First-principles data

AgTh2 (I4/mcm) by PBEsol → elastic constant C33 117.1 GPa, elastic constant C44 35.56 GPa, Poisson's ratio (Voigt–Reuss–Hill average) 0.341, longitudinal wave velocity of the polycrystalline aggregate 3.207 km s⁻¹, isotropic aggregate V_S 1.577 km s⁻¹, Debye temperature from elastic constants 176.2 K
FeCl2 (R-3m), +1.5% biaxial strain in the (0001) plane, other dimensions held by rev-vdW-DF2 → nearest-neighbor distance averaged over all atoms 2.462 angstrom, shortest Fe nearest-neighbour distance 2.462 angstrom, longest Fe bond length in the first coordination shell 2.462 angstrom
ordered Ba0.5Sr0.5TiO3 (P4/mmm) by PET-OMAD-S (machine-learned potential) (remark: doubtful: the cells may differ in a second way, such as a distortion that only some of them made, so their differences needn't come from the stated change) → V/N 12 Å³ per atom
cubic TiCaO3 by GW (G₀W₀@PBEsol) → calculated minimum direct band gap 3.965 eV [lab value: TiCaO3 (orthorhombic perovskite, Pnma): smallest direct gap 3.5 eV (Gamma-Gamma, approximate)]